MgHgZnTe3 [Cm] / r2SCAN / V/N 32.5 Å³/atom
(110) ordered Sr0.75Ca0.25S surface [P4/mmm], d_slab = 8.8 Å / HSE06 / electron affinity (EA) 1.59 eV
HgTi, (101) thin film, thickness ≈ 14 Å / HSE06 / magnetic moment 0.64 μB/atom
WMo3Se5Te3 [P1], As substituting for Te (next to 2 Mo and 1 W), 1 in 6 / rVV10 (remark: doubtful: it relaxed to a cell whose proportions differ from the given one's by over 8%) / ΔE_sub 0.51 eV
GaAl3InBP6 [Cm] / HSE06 / V/N 19.6 Å³/atom
ordered Ba0.5Ca0.5RhGe [P4mm], neutral rhodium-on-germanium antisite (site 1 of 2), calculated in a cell of 24 atoms / EV93 / D(E) averaged from about 0.4 eV below to about 0.4 eV above E_F 0.519 states/eV per atom
YZnPS, Se substituting for S in a sheet, 1 in 8 / r2SCAN / length of lattice vector a 4.028 Å / z_max − z_min of the atomic positions 9.691 Å / average distance from the dopant site to its 3 nearest neighbors 2.739 Å / relative change in area per atom 0.243 %
AlAsO4 [P21], (100) surface, 8.9 Å film / optPBE-vdW (remark: doubtful: a missing or small moment may come from starting with too little spin, or none) / E_vac − E_F 7.49 eV